DFT results

- GaAlPt₂ (P4/mmm): LDA (remark: doubtful: it includes the strain energy of another functional's geometry) mixing energy relative to PtAl and PtGa in the Pm-3m structure 10.74 meV/atom